DFT results

Task: estimate the HISS result for As on the Zr site (As_Zr) in baddeleyite (zirconium dioxide) (net spin 0 μB at charge +1 and 1 μB at charge 0) (remark: one charge is never the lowest (negative U); one vibration describes it poorly; the carrier changes its orbital on the way; the host also self-traps holes; such barriers missed their lab check, and real ones can be far lower).
Answer: classical barrier for hole capture at charge state 0 (configuration-coordinate diagram) 0.54 eV and Marcus barrier height for hole trapping at the defect with charge 0 0.12 eV

Task: estimate the HISS result for Ti on Hf's site next to interstitial H in monoclinic HfO2 (P21/c) (net spin 0 μB at charge +1 and 1 μB at charge 0, in a metastable form at charge +1) (remark: such barriers missed their lab check, and real ones can be far lower).
Answer: classical barrier for electron capture at charge state +1 (configuration-coordinate diagram) 0.83 eV and non-radiative electron-capture barrier by Marcus theory, starting from charge state +1 0.87 eV

Task: estimate the r2SCAN meta-GGA result for the N–H complex (N_O–H_i) in zinc(II) oxide (net spin 1 μB at charge +1 and 0 μB at charge 0, in a metastable form at charge 0) (remark: one charge would lose its carrier to a band; from an extrapolated curve; such barriers missed their lab check, and real ones can be far lower).
Answer: classical barrier for electron capture at charge state +1 (configuration-coordinate diagram) 0.55 eV, non-radiative electron-capture barrier by Marcus theory, starting from charge state +1 0.95 eV and Marcus barrier height for hole trapping at the defect with charge 0 0.10 eV

Task: estimate the HSE06 hybrid DFT result for the C–H complex (C_O–H_i) in HZO (Pc, #7) (on the O site with 2 Hf + 1 Zr neighbours at a mean 2.11 Å, net spin 1 μB at charge +2 and 0 μB at charge +1, in a metastable form at charge +1) (remark: it has rearranged away from the named sites; one charge is never the lowest (negative U); the host also self-traps holes; such barriers missed their lab check, and real ones can be far lower).
Answer: classical barrier for hole capture at charge state +1 (configuration-coordinate diagram) 0.40 eV and Marcus barrier height for hole trapping at the defect with charge +1 0.37 eV

Q: What does HISS give for Mo on Al's site in alpha-Al2O3 (R-3c) (net spin 1 μB at charge +2 and 2 μB at charge +1) (remark: from an extrapolated curve; such barriers missed their lab check, and real ones can be far lower)?
A: The classical barrier for hole capture at charge state +1 (configuration-coordinate diagram) is 0.39 eV.

Q: What does DD-r2SCAN give for the Fe–Sn complex (Fe_Ga–Sn_Ga) in gallium(III) nitride (net spin 5 μB at charge +1 and 4 μB at charge 0, in a metastable form at charge 0) (remark: such barriers missed their lab check, and real ones can be far lower)?
A: The classical barrier for electron capture at charge state +1 (configuration-coordinate diagram) is 0.16 eV, the non-radiative electron-capture barrier by Marcus theory, starting from charge state +1 is 0.13 eV, the classical barrier for hole capture at charge state 0 (configuration-coordinate diagram) is 1.83 eV and the Marcus barrier height for hole trapping at the defect with charge 0 is 1.88 eV.

Task: estimate the HISS result for Os on the Ti site (Os_Ti) in rutile (titania) (net spin 3 μB at charge +1 and 2 μB at charge 0) (remark: depends on the cell's size; from an extrapolated curve; such barriers missed their lab check, and real ones can be far lower).
Answer: classical barrier for electron capture at charge state +1 (configuration-coordinate diagram) 0.06 eV

Task: estimate the r2SCAN meta-GGA result for the H–O complex (H_i–O_i) in bixbyite indium(III) oxide (net spin 1 μB at charge +2 and 0 μB at charge +1, in a metastable form at charge +1) (remark: the pair isn't bound at some charges; the host also self-traps holes; from an extrapolated curve; such barriers missed their lab check, and real ones can be far lower).
Answer: classical barrier for hole capture at charge state +1 (configuration-coordinate diagram) 0.20 eV and Marcus barrier height for hole trapping at the defect with charge +1 0.23 eV

Q: What does HISS give for the C–H complex (C_Si–H_i) in alpha-quartz silicon dioxide (net spin 1 μB at charge 0 and 0 μB at charge -1, in a metastable form at charge 0) (remark: one charge is never the lowest (negative U); such barriers missed their lab check, and real ones can be far lower)?
A: The classical barrier for electron capture at charge state 0 (configuration-coordinate diagram) is 0.05 eV and the non-radiative electron-capture barrier by Marcus theory, starting from charge state 0 is 0.05 eV.

Task: estimate the HSE06 hybrid DFT result for S on the O site (S_O) in rutile stannic oxide (net spin 1 μB at charge +1 and 0 μB at charge 0) (remark: one charge is never the lowest (negative U); such barriers missed their lab check, and real ones can be far lower).
Answer: classical barrier for electron capture at charge state +1 (configuration-coordinate diagram) 0.29 eV, non-radiative electron-capture barrier by Marcus theory, starting from charge state +1 0.26 eV, classical barrier for hole capture at charge state 0 (configuration-coordinate diagram) 0.02 eV and Marcus barrier height for hole trapping at the defect with charge 0 0.01 eV

Q: What does DD-r2SCAN give for Cl on C's site next to interstitial H in 4H-SiC (P63mc) (on the hexagonal site of C, net spin 1 μB at charge +1 and 0 μB at charge 0, in a metastable form at charge +1) (remark: such barriers missed their lab check, and real ones can be far lower)?
A: The classical barrier for electron capture at charge state +1 (configuration-coordinate diagram) is 0.25 eV and the non-radiative electron-capture barrier by Marcus theory, starting from charge state +1 is 0.06 eV.

Task: estimate the DD-r2SCAN result for K on the Al site (K_Al) in aluminum nitride (net spin 1 μB at charge -1 and 0 μB at charge -2) (remark: from an extrapolated curve; such barriers missed their lab check, and real ones can be far lower).
Answer: classical barrier for hole capture at charge state -2 (configuration-coordinate diagram) 1.17 eV